{"compound": "the reactant complex of the gas-phase ligand exchange WH3(O)F + AlH3 → WH4(O) + AlH2F", "system": "singlet", "method": "ωB97X-V", "W-F distance (bond that the reaction breaks) [Å]": 1.85, "W-F Mayer bond order (bond that the reaction breaks)": 1.04, "Al-H distance (bond that the reaction breaks) [Å]": 1.75, "Al-H Mayer bond order (bond that the reaction breaks)": 0.52, "W-H distance (bond that the reaction forms) [Å]": 1.97, "W-H Mayer bond order (bond that the reaction forms)": 0.37}